[r²SCAN+rVV10] a single W adatom on monolayer h-BN under 3% of biaxial tension (remark: functionals disagree on its spin): shortest adatom–B bond length at the saddle point of the hop with the lowest activation energy = 2.61 angstrom, perpendicular height at the transition state for the most favourable hop, referenced to the clean surface's highest atom = 2.65 angstrom, Bader charge at the saddle point of the lowest-barrier hop = 0.12 e, magnitude of the Hirshfeld atomic spin population N↑ − N↓ of the adatom at the easiest hop's saddle point = 5.48 Bohr magnetons